First-principles data

linear response in PBEsol run on Ti2CH (space group R-3m) finished: electron-phonon coupling λ = 0.51
linear response in r²SCAN run on Sc2ZrN3 (space group Immm) finished: electron-phonon coupling λ = 0.35
linear response in PBEsol run on CrB-type SrSi finished: electron-phonon coupling λ = 0.21
linear response in r²SCAN run on ScRuSi (space group Pnma), spin-orbit: if heavy finished: electron-phonon coupling λ = 0.65
linear response in r²SCAN run on Sc2BiO (space group P4/nmm) finished: electron-phonon coupling λ = 0.38
linear response in r²SCAN run on alpha-Ti (space group P63/mmc) finished: electron-phonon coupling λ = 0.56; vs observed: electron–phonon coupling constant = 0.38 (by McMillan's formula, from Tc and Debye temperature, mu* = 0.13)
linear response in PBEsol run on MgSc2S3 (space group P-3m1) finished: electron-phonon coupling λ = 0.46
linear response in r²SCAN run on Y5GaS4 (space group I4/m) finished: electron-phonon coupling λ = 0.29